Computed values

## C20H16Br4FeS8Se8 (P-1), +1% axial strain in the [010] direction
rVV10 results
magnetization M: 0.1 μB per atom

## lithium yttrium ruthenium oxide LiY2RuO6 (C2/m)
hybrid DFT (HSE06) results
magnetization M: 0.3 μB per atom